Computed values

| crystal | symmetry | case | functional | remark | result |
|---|---|---|---|---|---|
| Ti3VRh4 | I4/mmm, tetragonal | - | DFT-r2SCAN | doubtful | GH 67.92 GPa; Hill Young's modulus EH 183.5 GPa; second-order elastic constant C11 317.9 GPa; second-order elastic constant C12 107.9 GPa; second-order elastic constant C13 177.0 GPa; second-order elastic constant C33 286.7 GPa |
| HSbS2 | C2/m, monoclinic | - | PET-OMat-S+D3(BJ) (machine-learned potential) | - | GH 8.52 GPa; Hill Young's modulus EH 22.44 GPa; Hill-averaged Poisson ratio 0.317 |
| Pd2AuSn | P4/mmm, tetragonal | - | MACE-MPA-0 (machine-learned potential) | - | GH 31.15 GPa; Hill Young's modulus EH 86.27 GPa; second-order elastic constant C11 164.5 GPa; second-order elastic constant C12 109.3 GPa; second-order elastic constant C13 105.7 GPa; second-order elastic constant C33 151.9 GPa |
| trigonal lithium hexafluorozirconate | - | - | PET-OMAD-S (machine-learned potential) | - | GH 36.41 GPa; Hill Young's modulus EH 90.41 GPa; second-order elastic constant C11 97.33 GPa; second-order elastic constant C12 28.71 GPa; second-order elastic constant C13 41.31 GPa; second-order elastic constant C33 111.7 GPa |
| Nb10Sn7 | P-31m, trigonal | - | PET-OMat-S (machine-learned potential) | - | GH 60.63 GPa; Hill Young's modulus EH 159.5 GPa; second-order elastic constant C11 233.1 GPa; second-order elastic constant C12 98.09 GPa; second-order elastic constant C13 97.22 GPa; second-order elastic constant C33 247.3 GPa |
| CsNa2NbSe4 | I-42m | - | DFT-r2SCAN | - | GH 7.29 GPa; Hill Young's modulus EH 19.45 GPa; second-order elastic constant C11 38.87 GPa; second-order elastic constant C12 17.10 GPa; second-order elastic constant C13 11.34 GPa |
| LiLaPd | P-62m, hexagonal | - | PET-OMat-S (machine-learned potential) | - | GH 19.02 GPa; Hill Young's modulus EH 50.38 GPa; second-order elastic constant C11 65.11 GPa; second-order elastic constant C12 32.03 GPa; second-order elastic constant C13 39.83 GPa; second-order elastic constant C33 83.96 GPa |
| CuNiPt2 | P-1, triclinic | - | PET-OMat-S (machine-learned potential) | - | GH 64.21 GPa; Hill Young's modulus EH 173.9 GPa; Hill-averaged Poisson ratio 0.354; polycrystalline longitudinal sound velocity 4.261 km/s; transverse sound velocity vt of the polycrystalline aggregate 2.025 km/s; θD from elastic constants 284.2 K |
| ordered Sn0.5Ge0.5Te | P4/mmm, tetragonal | - | DFT-r2SCAN | - | GH 35.24 GPa; Hill Young's modulus EH 84.68 GPa; second-order elastic constant C11 90.14 GPa; second-order elastic constant C12 51.45 GPa; second-order elastic constant C13 0.21 GPa; second-order elastic constant C33 141.6 GPa |
| Ba4AsTe2Br | I4/mmm, tetragonal | - | DFT-PBEsol | - | GH 16.77 GPa; Hill Young's modulus EH 42.46 GPa; second-order elastic constant C11 77.83 GPa; second-order elastic constant C12 9.28 GPa; second-order elastic constant C13 10.69 GPa |
| V4ZrC4 | I4/m, tetragonal | - | PET-MAD-S 1.6 (machine-learned potential) | - | GH 118.2 GPa; Hill Young's modulus EH 297.0 GPa; second-order elastic constant C11 384.1 GPa; second-order elastic constant C12 86.12 GPa; second-order elastic constant C13 116.4 GPa; second-order elastic constant C33 427.7 GPa |
| Ga2AlN2As | P3m1, trigonal | - | PET-MAD-S 1.6 (machine-learned potential) | - | GH 58.16 GPa; Hill Young's modulus EH 151.9 GPa; second-order elastic constant C11 196.8 GPa; second-order elastic constant C12 84.32 GPa; second-order elastic constant C13 87.75 GPa; second-order elastic constant C33 270.6 GPa |
| ordered Ta0.8Nb0.2Mo | P4/mmm, tetragonal | - | SevenNet-l3i5 (machine-learned potential) | - | GH 51.40 GPa; Hill Young's modulus EH 143.5 GPa; second-order elastic constant C11 295.0 GPa; second-order elastic constant C12 196.2 GPa; second-order elastic constant C13 196.1 GPa; second-order elastic constant C33 295.0 GPa |
| Be3Zn3Se4Te2 | P3m1, trigonal | - | SevenNet-0 (machine-learned potential) | - | GH 22.33 GPa; Hill Young's modulus EH 59.80 GPa; second-order elastic constant C11 95.11 GPa; second-order elastic constant C12 48.45 GPa; second-order elastic constant C13 41.00 GPa; second-order elastic constant C33 107.0 GPa |
| YGeTaO6 | P-31c | on the lattice of YTiTaO6 | SevenNet-l3i5 (machine-learned potential) | - | GH 66.46 GPa; Hill Young's modulus EH 172.1 GPa; second-order elastic constant C11 272.9 GPa; second-order elastic constant C12 119.9 GPa; second-order elastic constant C13 87.76 GPa; second-order elastic constant C33 169.9 GPa |
| PtSeO4 | Cmcm, orthorhombic | - | CHGNet 0.3.0 (machine-learned potential) | doubtful: the cell is unstable against strain in DFT | GH 34.33 GPa; Hill Young's modulus EH 91.72 GPa; Hill-averaged Poisson ratio 0.336; polycrystalline longitudinal sound velocity 4.323 km/s; transverse sound velocity vt of the polycrystalline aggregate 2.150 km/s; θD from elastic constants 308.7 K |
| sodium chromium disulfide | P-3m1, trigonal | - | DFT-PBEsol | - | GH 38.31 GPa; Hill Young's modulus EH 96.09 GPa; second-order elastic constant C11 132.7 GPa; second-order elastic constant C12 42.42 GPa; second-order elastic constant C13 32.59 GPa; second-order elastic constant C33 109.7 GPa |
| V4C2InSn | P-6m2, hexagonal | lattice fixed to that of V4C2SnGe | MACE-MPA-0 (machine-learned potential) | - | GH 93.79 GPa; Hill Young's modulus EH 245.8 GPa; second-order elastic constant C11 348.1 GPa; second-order elastic constant C12 153.5 GPa; second-order elastic constant C13 155.5 GPa; second-order elastic constant C33 318.6 GPa |
| UMo4C4 | I4/m, tetragonal | - | SevenNet-l3i5 (machine-learned potential) | - | GH 66.82 GPa; Hill Young's modulus EH 181.4 GPa; second-order elastic constant C11 388.6 GPa; second-order elastic constant C12 183.8 GPa; second-order elastic constant C13 156.1 GPa; second-order elastic constant C33 227.8 GPa |
| silver aluminium selenide | P42/m, tetragonal | - | DFT-r2SCAN | - | GH 5.44 GPa; Hill Young's modulus EH 13.95 GPa; second-order elastic constant C11 17.14 GPa; second-order elastic constant C12 3.08 GPa; second-order elastic constant C13 4.55 GPa |
| TiTaRu2Al4 | P4mm | - | PET-OMat-S (machine-learned potential) | - | GH 56.37 GPa; Hill Young's modulus EH 146.1 GPa; second-order elastic constant C11 178.0 GPa; second-order elastic constant C12 84.89 GPa; second-order elastic constant C13 92.75 GPa; second-order elastic constant C33 174.7 GPa |
| Nb2CoSi3 | Cmmm | - | PET-OMat-S (machine-learned potential) | - | GH 57.97 GPa; Hill Young's modulus EH 154.8 GPa; Hill-averaged Poisson ratio 0.335; polycrystalline longitudinal sound velocity 6.081 km/s; transverse sound velocity vt of the polycrystalline aggregate 3.027 km/s; θD from elastic constants 415.7 K |
| Ni4ZnGaN2 | P-6m2, hexagonal | - | PET-OMat-S (machine-learned potential) | - | GH 49.96 GPa; Hill Young's modulus EH 135.0 GPa; second-order elastic constant C11 190.8 GPa; second-order elastic constant C12 111.0 GPa; second-order elastic constant C13 131.9 GPa; second-order elastic constant C33 248.6 GPa |
| Ag2Li2TiS4 | I-42m | - | DFT-PBEsol | - | GH 16.02 GPa; Hill Young's modulus EH 43.32 GPa; second-order elastic constant C11 75.79 GPa; second-order elastic constant C12 33.33 GPa; second-order elastic constant C13 40.05 GPa |